First-principles data

clean Co(0001) surface, band of the skeletal bend at C bonded to two C, Co and N (mixed with the Co-C stretch of C bonded to two C, Co and N; the highest in wavenumber of 3 such; one mode per cell) at the reacting site after the step aniline → NHPh* + H* (aniline dissociates at a bond to H), 0.8 nm² cell; r²SCAN+rVV10 (remark: the product may have lower forms); contrib. of named motion to band: 48 %
a-In–Ga–Zn–O with cation ratio In:Ga:Zn = 1:4:1, O atom (bonded to 2 Ga and 1 Zn; 3.13 Å from the defect) at an O vacancy (charge 0; the missing O was bonded to 1 Ga and 2 Zn; nearest metals Zn at 1.5 Å, Ga at 1.7 Å, Zn at 1.9 Å, Ga at 3.2 Å and In at 3.6 Å); r²SCAN (remark: not checked against measurements; a learned potential made the glass; includes a lasting rearrangement of the glass; with the core hole its sign may differ); ΔE_B(O 1s, initial state) with respect to the pristine-film O average: -0.16 eV; defect-induced initial-state shift in the O 1s binding energy of the same atom: 0.05 eV
zinc blende GaAs, (Be_Ga–Sn_Ga) defect complex, charge 0; r²SCAN; average net Bader charge of 4 gallium atoms at a distance of 5.2 Å from the defect centre: 0.66 e; Bader charge of one Ga atom 5.9 Å from the defect center: 0.66 e; Bader charge of one Ga atom 6.1 Å from the defect center: 0.67 e
clean Ir(111) surface, band of the symmetric Mo-F stretch of F bonded to Ir and Mo (mixed with the Ir-Mo stretch of Mo bonded to five F and Ir; skeletal bend at Mo bonded to five F and Ir; the lower in wavenumber of 2 such; one mode per cell) at the reacting site after the step MoF6 → MoF5* + F*, 1.0 nm² cell; PBEsol (remark: such values missed their lab check in r2SCAN+rVV10; the product may have lower forms); band position (harmonic approximation): 303 cm^-1
amorphous In-Zn mixed oxide with a molar In-to-Zn ratio of 1:3, O atom (bonded to 1 In and 2 Zn; 3.21 Å from the defect) at interstitial H (charge +1; as a hydroxyl; nearest metals Zn at 2.3 Å, Zn at 2.4 Å, In at 2.6 Å, In at 2.8 Å and In at 2.9 Å); r²SCAN (remark: such values missed their lab check; a learned potential made the glass); ¹⁷O QCC (C_Q): -1.88 MHz; EFG asymmetry parameter η: 0.54
amorphous In-Ga oxide (In:Ga = 1:1), O atom (bonded to 2 In and 1 Ga; 2.59 Å from the defect) at an O vacancy holding one H (charge -1; as H on metal; the missing O was bonded to 2 In and 2 Ga; nearest metals Ga at 1.9 Å, In at 2.1 Å, In at 2.2 Å, Ga at 2.3 Å and Ga at 3.6 Å); r²SCAN (remark: not checked against measurements; a learned potential made the glass; metals trap two of the electrons, and in HSE06 such forms are almost never as stable as charge +1; without the cell's charged background, about 0.2 eV higher per unit of positive charge; with the core hole its sign may differ); ΔE_B(O 1s, initial state) with respect to the pristine-film O average: -0.56 eV; defect-induced initial-state shift in the O 1s binding energy of the same atom: -0.10 eV
m-ZrO2(-111) carrying 2.3 terminal OH/nm², 2.3 bridging OH/nm² and 2.3 H2O/nm², reaction O-H* + Ti(OiPr)4 → O-Ti(OiPr)3* + iPrOH (first ligand exchange), 1.33 nm² cell; r²SCAN+rVV10 (remark: this method missed its lab check on barriers); forward reaction barrier from the adsorbed state: 0.77 eV; saddle-point energy relative to the separated reactants: -1.88 eV; reverse activation energy from the adsorbed products: 0.08 eV
β-Si3N4(0001) substrate with reactive-site densities of 6.0 NH2/nm² and 6.0 NH/nm², reaction N-H* + VCl4 → N-VCl3* + HCl (first ligand exchange), 1.50 nm² cell; transition-state theory on r²SCAN+rVV10 (remark: this method missed its lab check on barriers; a lower path may exist); log10 of the rate constant in s⁻¹ from the adsorbed state at 300 °C: 5.7; log10 of the rate constant in s⁻¹ from the adsorbed state at 400 °C: 6.8
additional Ni atom in carbon-doped oxide (SiCOH) with one methyl per Si atom, charge -1, Fermi level at mid-gap, mean over cells' lowest sites; DD-PBE0 on r²SCAN geometries (remark: not checked against measurements; the glass is a bond-switching model); solution energy with a gas-phase Ni atom as reference: 1.94 eV
first TS of aqueous Si–O bond scission in the low-k OSG cluster model Si(CH3)(OH)2–OSiH3 by H3PO4, 4 further explicit waters, etchant at 1 mol/L, associative path; at this point: Si-O forms; ωB97M-V/SMD//B3LYP-D4; Si–O(leaving group) Wiberg bond index: 0.66; charge of the central Si in Knizia's intrinsic atomic orbital scheme: 1.80 e; charge of the departing O atom in the intrinsic atomic orbital basis: -1.03 e; Wiberg bond index of the forming Si–O bond: 0.20
a-In–Ga–Zn–O with cation ratio In:Ga:Zn = 2:3:1, In atom (bonded to 6 O; to 5 O without the defect; 2.71 Å from the defect) at interstitial H (charge +1; as a hydroxyl; nearest metals Ga at 2.6 Å, Zn at 2.6 Å, In at 2.7 Å, In at 2.7 Å and In at 2.7 Å); r²SCAN (remark: such values missed their lab check, which had only other elements; a learned potential made the glass; the structure isn't a minimum in HSE06; includes a lasting rearrangement of the glass); C_Q (e²qQ/h) of ¹¹⁵In: -167 MHz; EFG asymmetry parameter η: 0.68
4H-SiC, (Mg_Si–Si_C) defect complex, on the quasi-cubic site of C and the quasi-cubic site of Si, net spin 2 μB at charge +2 and 1 μB at charge +1, in a metastable form at charge +1; DD-r²SCAN (remark: one charge is never the lowest (negative U); it has rearranged away from the named sites; such barriers missed their lab check, and real ones can be far lower); Marcus-theory energy barrier to electron capture, initial charge +2: 0.59 eV; classical hole capture barrier at charge +1 from the configuration coordinate diagram: 2.23 eV; non-radiative hole-capture barrier by Marcus theory, starting from charge state +1: 2.25 eV
clean W(110) surface, C atom (bonded to 3 H and N; one of 8 alike) of intact adsorbed Zr(NMe2)4, coverage 0.88 per nm²; r²SCAN ΔSCF on r²SCAN+rVV10 geometries (remark: not checked against measurements; at best metastable, as a reacted form is lower); core-level C 1s binding-energy shift (relative to C bonded to 3 H and N in gaseous Zr(NMe2)4, a mean over 8 such atoms, after adding the adsorbate-free surface's work function): -0.43 eV; initial-state part of the C 1s shift (relative to C bonded to 3 H and N in gaseous Zr(NMe2)4, a mean over 8 such atoms, after adding the adsorbate-free surface's work function): 2.01 eV; final-state (screening) part of the C 1s shift (relative to C bonded to 3 H and N in gaseous Zr(NMe2)4, a mean over 8 such atoms, after adding the adsorbate-free surface's work function): -2.44 eV
A-La2O3, (Ge_La–Si_La) defect complex, charge 0, atom: Si with 4 O at 1.64 to 1.67 Å, part of the defect; r²SCAN ΔSCF (remark: such values missed their lab check; the frozen core may make Si's shifts 10 to 20% too large); Si 2p core-level shift with respect to Si_La in the +1 charge state: -0.36 eV; initial-state component of the Si 2p XPS chemical shift, referenced to silicon substituting for lanthanum in the +1 charge state: -0.34 eV; final-state relaxation contribution to the Si 2p BE shift (reference: Si on the La sublattice at charge +1): -0.02 eV
zinc-blende-type GaN alloyed with Be and Zr at cation fractions of 25% and 25%, respectively, stress-free, one quasi-random Ga24Be12Zr12N48 cell; LDA (remark: not checked against measurements); ΔE relative to wurtzite: 81.3 meV per formula unit
amorphous In-Zn mixed oxide with a molar In-to-Zn ratio of 1:5, Zn atom (bonded to 4 O at 1.94 to 1.99 Å), defect-free, quenched sample 4; LAK on r²SCAN geometries (remark: such values missed their lab check; a learned potential made the glass); ⁶⁷Zn NQCC (C_Q): 8.5 MHz